| Formula | Case | Method | Remark | Result |
|---|---|---|---|---|
| thermal ALD of TiAl on Al-terminated γ-TiAl(110) from TiCl4, then AlH(CH3)2 | doses: 10 Pa for 2 s then 100 Pa for 10 s, with 5 s purges | a mean-field microkinetic model on r²SCAN+rVV10//rev-vdW-DF2 (worse than guessing on published processes) | this model missed its lab check; some by-products' volatility is assumed; saturation is unsure, as dense layers rebuild the surface; the slab's lower magnetic state isn't used; etching, with solid TiC favoured; that may be false, as this functional puts deposition too far uphill; the amount may depend on the film's assumed reach; the co-reactant alone keeps depositing its own metal; the outcome rests on a by-product's vapour pressure, which is very unsure; etching may be this functional's error | net Al growth per cycle (300 °C) -1.9 atoms/nm²; net Ti growth per cycle (300 °C) -1.9 atoms/nm² |
| rutile SnO₂ | point defect Si_Sn, charge +1, spin 1/2, about C2v symmetry, nucleus: Sn with 6 O at 2.06 to 2.09 Å, 4.87 Å from the atom with the most spin, mean of 4 alike | HSE | the isotropic part lacks core polarization | isotropic ¹¹⁹Sn hyperfine coupling a 10.2 MHz; axial ¹¹⁹Sn hyperfine coupling b (A∥ = a + 2b) -0.57 MHz |
| an O vacancy with added 2 H near the interface of amorphous HfO2 on amorphous In3GaZn2O8 | 2.9 Å into the amorphous In3GaZn2O8 from interface 1 | r²SCAN | one site in one model; includes a wider rearrangement of the stack; a lower structure may be missing; not checked against measurements | binding energy (positive if bound) relative to 2 separate atoms of interstitial H 6.3 Å into the amorphous In3GaZn2O8 (Fermi level at the CBM of amorphous In3GaZn2O8) -0.82 eV |
| gas-phase atomization of BS to B + S | - | r²SCAN-D4//ωB97X-D3(BJ) | not checked against measurements | bond dissociation energy at 0 K 6.11 eV |
| isolated Mo atom on a suspended pristine 1T-HfSe₂ monolayer | at the transition state for passing through | r²SCAN+rVV10 | - | distance from the sheet's mid-plane 0.32 Å; Bader charge of Mo 0.27 e; Hirshfeld moment of Mo 0.00 μB; net spin moment 0 μB; shortest Mo-Se distance 2.49 Å; shortest Mo-Hf distance 2.51 Å |
| Kr–Ba pair (neutral atoms, isolated) | lowest electronic state found, relative to the separate atoms | scalar-relativistic MP2 | not checked against measurements | interaction energy (2.6 Å apart) 1.481 eV; interaction energy (2.8 Å apart) 0.804 eV; interaction energy (3 Å apart) 0.464 eV; interaction energy (3.25 Å apart) 0.262 eV; interaction energy (3.5 Å apart) 0.162 eV; interaction energy (3.75 Å apart) 0.100 eV |
| sapphire (Al₂O₃) | point defect Sn_Al, charge 0, spin 1/2, about C3 symmetry, nucleus: O with 3 Al at 1.82 to 1.93 Å and 1 Sn at 2.07 Å, 2.07 Å from the atom with the most spin, mean of 3 alike | HSE | this charge is never the stable one | isotropic ¹⁷O hyperfine coupling a -137 MHz; axial ¹⁷O hyperfine coupling b (A∥ = a + 2b) -21.8 MHz; quadrupole coupling eQVzz/h of ¹⁷O 2.07 MHz; field-gradient asymmetry η 0.56; net spin on the atom (in its Voronoi cell) 0.133 electrons; net s spin on the atom (in its PAW sphere) 0.015 electrons |
| amorphous gallium-zinc oxide (1:2 Ga:Zn) | O atom (bonded to 1 Ga and 2 Zn; to 1 Ga and 3 Zn without the defect; 3.48 Å from the defect) at interstitial H (charge -1; as a hydroxyl; nearest metals Ga at 2.3 Å, Zn at 2.3 Å, Zn at 2.4 Å, Zn at 2.6 Å and Zn at 2.7 Å) | HSE06 on r²SCAN geometries | such values missed their lab check; a learned potential made the glass; metals trap two of the electrons, and in HSE06 such forms are almost never as stable as charge +1; includes a lasting rearrangement of the glass | quadrupole coupling C_Q of ¹⁷O 5.04 MHz |